Calculated properties

DFT-r2SCAN run on CaSnF6 in R-3 finished: heat of formation = -3.32 eV atom⁻¹
r2SCAN+rVV10 run on ordered Mg0.5Zn0.5Se in Pmc2_1 finished: heat of formation = -1.12 eV atom⁻¹
DFT-r2SCAN run on LiGaAs2O7 in C2 finished: heat of formation = -1.68 eV atom⁻¹
DFT-r2SCAN run on TlIn3S5 in C2/m finished: heat of formation = -0.74 eV atom⁻¹
DFT-r2SCAN run on Y2BiO2 in I4/mmm finished: heat of formation = -2.94 eV atom⁻¹
r2SCAN+U run on stillwellite-(Ce) (CeSiBO5) finished: heat of formation = -3.33 eV atom⁻¹
DFT-r2SCAN run on CsAlF4 in P-62m finished: heat of formation = -3.65 eV atom⁻¹
DFT-r2SCAN run on Zr5Sb3S in P6_3/mcm finished: heat of formation = -1.06 eV atom⁻¹
DFT-r2SCAN run on RbScCr2O8 in C2/m finished: heat of formation = -2.37 eV atom⁻¹
r2SCAN+U+rVV10 run on CsNiI3 in P63/mmc finished: heat of formation = -0.89 eV atom⁻¹
r2SCAN+rVV10 run on Cs2AgBiCl6 double perovskite in Fm-3m finished: heat of formation = -1.65 eV atom⁻¹
r2SCAN+U run on ScTiO3 in R-3 finished: heat of formation = -3.51 eV atom⁻¹
DFT-r2SCAN run on YWN3 in P21/m finished: heat of formation = -1.19 eV atom⁻¹
DFT-r2SCAN run on Zn2TeS in P-4m2 finished: heat of formation = -0.71 eV atom⁻¹
r2SCAN+rVV10 run on Cu2MgSnTe4 in P-42m finished: heat of formation = -0.35 eV atom⁻¹
r2SCAN+U run on CuMn2F9 in P-3m1 finished: heat of formation = -2.41 eV atom⁻¹
DFT-r2SCAN run on Ca4IrO6 in R-3c finished: heat of formation = -2.60 eV atom⁻¹
r2SCAN+rVV10 run on Sr2OI2 in Ibam finished: heat of formation = -2.43 eV atom⁻¹
r2SCAN+U run on SrVO3 in I4/mcm finished: heat of formation = -2.95 eV atom⁻¹
DFT-r2SCAN run on BaC2 in C2/c finished: heat of formation = -0.09 eV atom⁻¹ [experiment: BaC2 (I4/mmm): formation enthalpy = -74.9 kJ/mol (298.15 K)]
r2SCAN+rVV10 run on CrSbS3 in Pnma finished: heat of formation = -0.71 eV atom⁻¹
DFT-r2SCAN run on ThCuPO in P4/nmm finished: heat of formation = -2.18 eV atom⁻¹
DFT-r2SCAN run on In(SeO3)F in P21/m finished: heat of formation = -1.56 eV atom⁻¹
DFT-r2SCAN run on IrP2O7 in P-1 finished: heat of formation = -1.82 eV atom⁻¹
DFT-r2SCAN run on BaCu2Se2 in Pnma finished: heat of formation = -1.05 eV atom⁻¹
r2SCAN+rVV10 run on Rb2HgSnTe4 in I-42m finished: heat of formation = -0.70 eV atom⁻¹
DFT-r2SCAN run on Sc6IrO12 in R-3 finished: heat of formation = -3.19 eV atom⁻¹
DFT-r2SCAN run on Ti2AlN in P6_3/mmc finished: heat of formation = -1.29 eV atom⁻¹
DFT-r2SCAN run on RbAu(SO4)2 in P-1 finished: heat of formation = -1.33 eV atom⁻¹
DFT-r2SCAN run on PdSnF6 in R-3 finished: heat of formation = -2.23 eV atom⁻¹
r2SCAN+rVV10 run on BaCaMgAsP in Cmc2_1 finished: heat of formation = -1.29 eV atom⁻¹
r2SCAN+U run on LaNiIrO6 in P312 finished: heat of formation = -1.72 eV atom⁻¹